Simulation summary

When a surface Ge atom (bonded to 3 Ge, and to O of the adsorbate; 0.6 Å below the adsorbate-free surface's top heavy atom) beside intact adsorbed acetylacetone (enol) on unpassivated germanium (100) in the p(2×2) tilted-dimer structure (coverage 0.78 per nm²) is calculated with PBEsol ΔSCF on r²SCAN+rVV10 geometries (remark: a 3p hole stands in for the 3d one), the Ge 3d5/2 core ionization energy (relative to the vacuum level of the surface with no adsorbate, calibrated using one experimental peak) is 34.16 eV and the Ge 3d5/2 chemical shift referenced to the substrate's own Ge 3d5/2 line is 0.33 eV.